DFT results

Within HSE06, hafnium on the zinc site near the interface of a-HfO2 on a-InGaZn4O7 (site in the amorphous InGaZn4O7 film, 4.1 Å off interface 1, CN = 4 (O)) (remark: one site in one model; shallow levels aren't counted) is found to have a stable charge across the gap of amorphous InGaZn4O7 of 2 e.